First-principles data

compound	space group	system	method	result
RhPtNiAl3	P4mm	Zn substituting for Al (next to 5 Al, 4 Ni and 4 Pt), 1 in 12	PBEsol	unit-cell parameter a 2.914 Å; unit-cell edge length c 9.223 Å; average distance from the dopant site to its 13 nearest neighbors 2.711 Å; volumetric strain based on volume per atom -0.182 %
Heusler AlCu$_2$Ti	-	As at the Al position (AsAl), 1 out of 8	r²SCAN	unit-cell parameter a 5.988 Å; average distance from the dopant site to its 8 nearest neighbors 2.669 Å; volumetric strain based on volume per atom 0.382 %